{"compound": "CdCu8", "space_group": "I4/mmm", "method": "WC", "density of states within about 0.2 eV of the Fermi energy [states/eV per atom]": 0.292}
{"compound": "Cu2MoCl6", "space_group": "R3", "method": "vdW-DF2", "density of states within about 0.2 eV of the Fermi energy [states/eV per atom]": 0.522, "spin polarization around the Fermi energy [%]": 100, "max. atomic spin moment ms [μ_B]": 1.793}